Computed values

LAK on r²SCAN geometries run on a-InGaZnO (In:Ga:Zn = 1:3:6), O atom (bonded to 1 In and 3 Zn; 2.82 Å from the defect) at interstitial H (charge +1; as a hydroxyl; nearest metals Zn at 2.4 Å, Zn at 2.4 Å, Zn at 2.6 Å, Ga at 2.8 Å and Zn at 2.8 Å) (remark: such values missed their lab check; a learned potential made the glass; includes a lasting rearrangement of the glass) finished: ¹⁷O NMR quadrupolar coupling parameter C_Q = -2.23 MHz
HSE06 on r²SCAN geometries run on amorphous In-Ga-Zn oxide (In:Ga:Zn = 1:1:2), O atom (bonded to 1 In, 1 Ga and 2 Zn at 1.87 to 2.16 Å), defect-free, quenched sample 8 (remark: such values missed their lab check; a learned potential made the glass; the sign means little, as η is near 1) finished: ¹⁷O NMR quadrupolar coupling parameter C_Q = 3.22 MHz
B3LYP-D4/C-PCM run on TS2 of aqueous Si-N scission by HF2⁻ (silicon nitride modeled as the cluster Si(OH)3-NH2), 4 further explicit waters, etchant at 1 mol/L, associative path; at this point: Si-N breaks finished: distance between the central Si and the leaving N = 2.393 angstrom, imaginary frequency (absolute value) = 170 cm⁻¹
BEEF-vdW on rescaled rev-vdW-DF2 geometries run on inward diffusion of O at the Ru/Si-terminated CsCl-type RuSi(110) surface, the most weakly bound atom of an adsorbed layer of 9.6 O atoms/nm² (7 per cell), with the others left on the surface, from its most stable site on the surface to that up to 2.15 Å deep (remark: not checked against measurements; the layer reconstructs the surface, and other reconstructions may be lower; metastable, as a structure with another adatom moved lies lower; a whole plane shifted sideways, so it may depend on the slab's size; the saddle leads to a state with another adatom moved; not the effective barrier, as the route passes a lower minimum that would trap the atom) finished: transition-state energy relative to the initial state, excluding zero-point energy = 0.90 eV
G0W0@ωB97X-D3(BJ)//ωB97X-D3(BJ) run on gaseous OsCp2, name: bis(cyclopentadienyl)osmium (remark: not checked against measurements) finished: binding energy of occupied level 7 counted down from the HOMO, degenerate levels counted once = 14.0 eV, binding energy of occupied level 8 counted down from the HOMO, degenerate levels counted once = 14.2 eV, binding energy of occupied level 9 counted down from the HOMO, degenerate levels counted once = 17.3 eV, binding energy of occupied level 10 counted down from the HOMO, degenerate levels counted once = 17.7 eV, binding energy of occupied level 11 counted down from the HOMO, degenerate levels counted once = 17.9 eV, binding energy of occupied level 12 counted down from the HOMO, degenerate levels counted once = 22.6 eV
RPBE on r²SCAN+rVV10 geometries run on capacitor stack at 0 V (film: wurtzite Al0.86B0.14N (0001), both electrodes: Ti (0001)), 8 cation planes thick, ordered alloy with zigzag chains of the rarer cation, hcp Ti strained to fit the film, single domain (remark: not checked against measurements; an electrode reconstructed; an interface reacted) finished: E_z in the film (+z along the out-of-plane polarization) = 0.0 MV/cm
harmonic transition-state theory on optB88-vdW//rev-vdW-DF2 run on SiH2Cl2(a) → SiH2Cl(a) + Cl(a) on Si-terminated NiSi2(111) predosed to a coverage of 15.6 Ni atoms/nm², 1.15 nm² cell (remark: the same calculation in rev-vdW-DF2 missed its lab check on clean surfaces' barriers; an adsorbed state may be short-lived; it may split as it lands) finished: log₁₀ of the forward rate constant k_f (s⁻¹) at 200 °C = 9.3, log₁₀ of the forward rate constant k_f (s⁻¹) at 300 °C = 9.9, log₁₀ of the forward rate constant k_f (s⁻¹) at 400 °C = 10.3
r²SCAN on r²SCAN+rVV10 geometries run on As2Se3 in the amorphous state, reaction As-Se + HF → As-F + H-Se of one molecule with one As-Se bond, at one 2.4 Å bond picked as typical, with the attacked As bonded to 3 Se, and the leaving Se to 2 As at an angle of 106° to the bond (remark: barely checked against measurements; a learned potential made the glass; probably about 0.2 eV too low, to judge by coupled cluster on molecules; the highest of 2 saddles; a higher saddle may lie on the way) finished: transition-state energy relative to the gas-phase molecule and pristine glass = 1.10 eV, E_a (from the molecule's lowest state next to the bond) = 1.29 eV
r²SCAN-D4/SMD//B3LYP-D4 with no outer waters run on aqueous conversion of [Pd(CH2N5)(CH3N5)(OH)(H2O)] (square planar, singlet, ligand bound by 2 ring N, protonated at ring N) to [Pd(CH2N5)2(H2O)2] (square planar, singlet, ligand bound by 2 ring N), balanced by liquid water; ligand, in any protonation state: 5-aminotetrazolate (remark: not checked against measurements) finished: change in standard Gibbs free energy at 25 °C = 5.9 kJ mol⁻¹
PBEsol ΔSCF on r²SCAN+rVV10 geometries run on β-Si3N4(0001) termination carrying 6.0 NH2 + 6.0 NH per nm², F atom (bonded to Ta; accepting an H bond from N; one of 5 alike) of intact adsorbed TaF5, coverage 0.67 per nm² (remark: not checked against measurements) finished: F 1s core-level shift vs. the mean of the 5 F atoms bonded to Ta in gas-phase TaF5 = -3.49 eV
r²SCAN+rVV10 run on anatase TiO2 with 1 In for Ti and 1 P for Ti in 16 formula units, lowest arrangement found, stress-free, space group Pm (remark: not checked against measurements) finished: mean Ti–X distance (X = bonded atom) = 1.938 angstrom, ECoN(Ti) = 5.7, mean In–X distance (X = bonded atom) = 2.098 angstrom, ECoN(In) = 4.8, mean P–X distance (X = bonded atom) = 1.554 angstrom, ECoN(P) = 4
PBEsol on HSE06 geometries run on monoclinic Ga2O3, (S_{O} + Be_{Ga}) complex, charge 0, spin 1/2, on the Ga site with 4 O at a mean 1.84 Å and the O site with 3 Ga at a mean 1.91 Å, about Cs symmetry, nucleus: O with 4 Ga at 1.87 to 2.09 Å, 2.99 Å from the atom with the most spin, mean of 2 alike (remark: this charge is never the stable one) finished: Fermi contact hyperfine coupling a_iso of ¹⁷O = -2.35 MHz, uniaxial hyperfine constant b of the oxygen-17 nucleus (A∥ = a + 2b) = -3.44 MHz, eQV_zz/h at the ¹⁷O nucleus = -2.53 MHz, net unpaired spin inside the atomic Voronoi polyhedron = 0.021 electrons
one-shot HSE06 on r²SCAN+rVV10 orbitals and geometries run on unsupported 6-cation-layer Hf0.5Zr0.5O2 (101) slab cleaved from the tetragonal P42/nmc phase, indexed on a 3.6 × 3.6 × 5.2 Å cell, Hf and Zr in alternate planes, bare, doped with 1 Be for Hf and 1 O vacancy per 45 Å² cell, dopants in the outermost cation layer (remark: not checked against measurements; the doped film is only metastable) finished: solution energy per Be, taking up wurtzite BeO and giving off monoclinic HfO2 = 0.756 eV per Be
r2SCAN run on InAlP2 (P-4m2), Sr on Al's site finished: d_NN(Sr–P) at q = 0 = 2.81 angstrom, Sr displacement from the ideal lattice site, charge state 0 = 0.52 angstrom, d_NN(Sr–P) at q = -1 = 2.82 angstrom, Sr displacement from the ideal lattice site, charge state -1 = 0.05 angstrom
r²SCAN with HSE06 band edges run on cubic Sc2O3 (Ia-3), interstitial Au (remark: a lower state may be missing; spin-orbit coupling matters here, and is left out; less sure for a partly filled d or f shell; the host's gap may be too narrow) finished: transition level ε(2+/+) measured from the VBM = 1.62 eV, transition level ε(2+/+) measured down from the CBM = 4.07 eV, transition level ε(+/-) measured from the VBM = 3.76 eV, transition level ε(+/-) measured down from the CBM = 1.93 eV
scalar-relativistic MP2 run on Ta–Hg pair (neutral atoms, isolated), lowest electronic state found, relative to the separate atoms (remark: not checked against measurements; lacks spin-orbit coupling, which matters here; less sure, as one determinant describes the pair poorly) finished: interatomic potential at 2 Å = 4.491 eV